compound & symmetry & system & method & remark & result \\
\hline
(10-10) Ag6Ba2La surface & P6/mmm & 7.2 Å thick layer & HSE06 & doubtful: it includes the strain energy of another functional's geometry & E_surf 0.61 J m-2 \\
Al2GaIn3Sb6 & Pmm2 & - & HSE06 & - & calculated max. energy gap near EF 0.867 eV; calculated E_LUMO − E_HOMO 0.867 eV \\
As5Ga2In3 & C2 & - & MACE-MPA-0 (machine-learned potential) & - & heat of formation -0.28 eV per atom \\
MgCd2Cl6 & - & neutral Cl vacancy (next to 3 Cd) in a sheet, 27-atom cell & HSEsol & - & calculated max. energy gap near EF 2.820 eV; calculated E_LUMO − E_HOMO 1.216 eV; total magnetization of the cell 1 μ_B; largest single-site spin moment (m_max) 0.125 μ_B \\
Pb4S2SeTe & Pmm2 & I substituting for Te, 1 in 4 & HSE06 & doubtful: it includes the strain energy of another functional's geometry & energy of substitution 0.47 eV \\
N2VZr & P4/mmm & - & HSEsol & - & calculated Eg 0.00 eV \\
AlGaIn4P4Sb2 & Cm & - & r2SCAN & - & conduction-band effective mass 0.08 mₑ \\
Au3Cu2Zr3 & P-62m & Sc atom occupying a Zr lattice site, site fraction 1/9 & HSE06 & - & DOS within ~0.4 eV of EF 0.664 states/eV per atom \\